* amorphous HfO₂ with 6.7 OH/nm², reaction [C2H5O]* + Hf(MeCp)2Me(OMe) → Me* + [C2H5O]Hf(MeCp)2(OMe) (Hf(MeCp)2Me(OMe) = methoxo(methyl)bis(methylcyclopentadienyl)hafnium) at a full inhibitor layer of ethanol (bound by EtOH + OH* → C2H5O* + H2O; 5.9 per nm²), 1.19 nm² cell, gas at 10 Pa: transition-state theory on r²SCAN+rVV10 (remark: not checked against measurements; a higher saddle may lie on the way; one patch of a glass that a learned potential made; with estimated vibrations) log10 of the net rate per site in s⁻¹, ignoring competing reactions (150 °C) -37.6, log10 of the net rate per site in s⁻¹, ignoring competing reactions (250 °C) -31.2, log10 of the net rate per site in s⁻¹, ignoring competing reactions (350 °C) -26.8